RPBE+D3 predicts that KLiH2Se2 (P-4m2, #115) has a formation energy of -0.56 eV per atom.
PBEsol gives Y2Mn2O7 (Fd-3m, #227) (ferromagnetic order) a formation energy of -2.72 eV per atom.
PBE gives BaAl2ZrO6 (P4/mmm, #123) a formation energy of -2.80 eV per atom.
r2SCAN predicts that PZT 50/50 (Amm2, #38) has a formation energy of -2.62 eV per atom.
r2SCAN+rVV10 gives ZrSi3O8 (P3m1) a formation energy of -3.03 eV per atom.
PBEsol gives BaCaZr2O6 (I-42m, #121) a formation energy of -3.38 eV per atom.
LDA gives Mg2BiBr (R3m, #160) a formation energy of -0.57 eV per atom.
As measured, HfC (Fm-3m) has a formation enthalpy of -218.8 kJ/mol. rSCAN gives rock-salt HfC (Fm-3m) a formation energy of -1.19 eV per atom.